Compound; Symmetry; Method; Result
C5H9NO2; No. 19; r²SCAN+rVV10; "ΔE_hull 142 meV/atom; energy of cohesion 4.48 eV/atom; ρ_calc 1.38 g cm⁻³"
Bi2La2TeSe; No. 99; r²SCAN+rVV10; "reflectivity for light of wavelength 450 nm 36 %; reflectivity for light of wavelength 550 nm 34 %; reflectivity for light of wavelength 633 nm 28 %; reflectivity for light of wavelength 650 nm 29 %"
MnU3Sb5; No. 193; DFT-r2SCAN; "absolute local spin moment on U including SOC 2.36 μB; absolute local spin moment on Mn including SOC 4.10 μB; total spin moment (SOC included) 11.54 μB per formula unit"
RuMn4W; No. 216; DFT-r2SCAN; "average Bader volume of W 16.0 Å3; average Bader volume of Mn 10.7 Å3; average Bader volume of Ru 16.6 Å3"
Ca3Ir4Ge4; I-43m; DFT-r2SCAN; bulk elastic modulus 132 GPa
Sc2Ti2BiSb; I4mm; DFT-r2SCAN; formation energy per atom -0.66 eV/atom
In3Pd2Ba8; No. 12; DFT-r2SCAN; "barium 5p occupation number per atom 6.0; occupied Ba 5p band center relative to the Fermi level -14.35 eV; palladium 4d occupation number per atom 9.7; occupied Pd 4d band center relative to the Fermi level -2.77 eV; indium 5s occupation number per atom 1.6; occupied In 5s band center relative to the Fermi level -4.99 eV"
AuZnCuF6; No. 15; DFT-HSE06; computed energy band gap 2.91 eV